Simulation summary

Within r2SCAN meta-GGA, ordered K0.5Rb1.5NiO2 [Amm2, no. 38] (remark: doubtful: it includes the strain energy of another functional's geometry) is found to have an energy relative to the composition-weighted average of Rb2NiO2 and K2NiO2 in their I4/mmm forms of 6.228 meV per atom.

Within HSE06 hybrid DFT, KRbNiO2 [Cmcm, no. 63] (remark: doubtful: it includes the strain energy of another functional's geometry) is found to have an energy relative to the composition-weighted average of Rb2NiO2 and K2NiO2 in their I4/mmm forms of 6.747 meV per atom.